DFT results

Task: estimate the r2SCAN meta-GGA result for a Hg_Al center in WAl12 [Im-3, no. 204] (substituted fraction x = 1/24).
Answer: substitution energy 0.91 eV

Task: estimate the DFT (PBEsol) result for Cl substituting for N (site 4 of 4) in Ti5Ta3N4 [P4mm] (1 in 16).
Answer: substitution energy 4.46 eV

Task: estimate the TM result for a Cd_Zn center in FeZn2Al6 [P31m, no. 157] (substituted fraction x = 1/12) (remark: doubtful: it includes the strain energy of another functional's geometry).
Answer: substitution energy 0.70 eV

Q: What does r2SCAN+rVV10 give for In substituting for Ag in SrAg2GaSn [I4mm] (1 in 10) (remark: doubtful: it includes the strain energy of another functional's geometry)?
A: The substitution energy is -0.39 eV.

Task: estimate the r2SCAN+SOC result for a Lu_Sc center (next to 6 Ag, 2 Bi and 6 Sc) in Sc6Ag5Bi [C2/m, no. 12] (substituted fraction x = 1/12) (remark: doubtful: it includes the strain energy of another functional's geometry).
Answer: substitution energy 0.00 eV

Task: estimate the DFT (PBEsol) result for a B_C center in MgHf2C [R3m, no. 160] (substituted fraction x = 1/7).
Answer: substitution energy 1.12 eV

Q: What does r2SCAN meta-GGA give for a Ti_Ga center in MnGaGe [P4/nmm, no. 129] (substituted fraction x = 1/8) (remark: doubtful)?
A: The substitution energy is -0.44 eV.

Task: estimate the r2SCAN+D3(BJ) result for a Si_Ga center in Ti2GaC MAX phase [P63/mmc, no. 194] (substituted fraction x = 1/8).
Answer: substitution energy -0.21 eV

Q: What does PET-OMAD-S (machine-learned potential) give for a Mo_Ta center in ScTaRuIr [F-43m, no. 216] (substituted fraction x = 1/8)?
A: The substitution energy is 1.43 eV.

Q: What does r2SCAN+rVV10 give for Ag substituting for In in Pd4In3 [R-3] (1 in 12) (remark: doubtful: it includes the strain energy of another functional's geometry)?
A: The substitution energy is 0.87 eV.

Task: estimate the r2SCAN+D3(BJ) result for Na substituting for Cu in CuBS2 [I-42d] (1 in 10).
Answer: substitution energy -0.56 eV

Task: estimate the r2SCAN meta-GGA result for H substituting for F in BaSrAg2Te2F2 [P4mm] (1 in 8).
Answer: substitution energy 5.29 eV

Task: estimate the r2SCAN meta-GGA result for a Pt_Rh center in NbRh [P4/mmm, no. 123] (substituted fraction x = 1/16).
Answer: substitution energy -0.64 eV

Q: What does DFT (PBEsol) give for a Hf_Nb center in NbW2 [Fd-3m, no. 227] (substituted fraction x = 1/8)?
A: The substitution energy is -1.01 eV.

Task: estimate the DFT-LDA result for Zn substituting for Si in Co2FeSi [Fm-3m] (1 in 8) (remark: doubtful: it includes the strain energy of another functional's geometry).
Answer: substitution energy 0.71 eV

Q: What does r2SCAN meta-GGA give for a Nb_Ta center in HfZrTa2Ge2 [I4mm, no. 107] (substituted fraction x = 1/10)?
A: The substitution energy is -0.18 eV.

Task: estimate the r2SCAN+D3(BJ) result for a Bi_Sb center (3-fold site) in YSb4Te7 [P-3m1, no. 164] (substituted fraction x = 1/12).
Answer: substitution energy -0.32 eV

Task: estimate the DFT-LDA result for a Sn_Ge center in A15 V3Ge (substituted fraction x = 1/8) (remark: doubtful: it includes the strain energy of another functional's geometry).
Answer: substitution energy 1.29 eV

Task: estimate the HSE06 hybrid DFT result for an In_Ge center in SrSnGeO5 [C2/c, no. 15] (substituted fraction x = 1/4).
Answer: substitution energy 4.06 eV

Q: What does r2SCAN+D3(BJ)-ATM give for an As_O center (2-fold site) in Rb3NaW2O8 [P-3m1, no. 164] (substituted fraction x = 1/16) (remark: doubtful: it includes the strain energy of another functional's geometry)?
A: The substitution energy is 5.55 eV.

Q: What does HSE06 hybrid DFT give for P substituting for O (next to 2 Ru) in RuWO5 [Pmma] (1 in 20) (remark: doubtful: it includes the strain energy of another functional's geometry)?
A: The substitution energy is 3.96 eV.

Task: estimate the DFT-LDA result for an As_Co center in C15 NbCo2 (substituted fraction x = 1/16) (remark: doubtful: it includes the strain energy of another functional's geometry).
Answer: substitution energy -1.07 eV

Q: What does HSE06 hybrid DFT give for a Zn_Ga center (12-fold site) in CaPtGa5 [P4/mmm, no. 123] (substituted fraction x = 1/20) (remark: doubtful: it includes the strain energy of another functional's geometry)?
A: The substitution energy is 0.18 eV.

Task: estimate the optB88-vdW result for a Ga_Pt center in Pt2In3 [P-3m1, no. 164] (substituted fraction x = 1/12) (remark: doubtful: it includes the strain energy of another functional's geometry).
Answer: substitution energy 1.81 eV